Calculated properties

SnWO₅ (No. 31) (-3.6% axial strain along [001] at fixed cross-section) was studied in DFT-PBEsol (remark: doubtful), where its energy relative to the unstrained cell equals 15.10 meV/atom. Within PET-OMat-S (machine-learned potential), akimotoite (magnesium metasilicate) (ε_biax = +1.5% in the (0001) plane) is found to have an energy relative to the unstrained cell of 6.532 meV/atom and a mean in-plane stress, positive in tension of 7.515 GPa. Within DFT-r2SCAN, 2H-metallic silver (ε_biax = -1.5% in the (112̄0) plane) (remark: doubtful: the k-mesh, or the interpolation on it, may be too coarse) is found to have an energy relative to the unstrained cell of 3.984 meV/atom and a mean in-plane stress, positive in tension of -2.270 GPa. Within MACE-MPA-0 (machine-learned potential), K₂CoNiF₆ (No. 123) ((001) plane strained biaxially by +1%, remaining dimensions unchanged) is found to have an energy relative to the unstrained cell of 1.222 meV/atom and a mean in-plane stress, positive in tension of 1.372 GPa.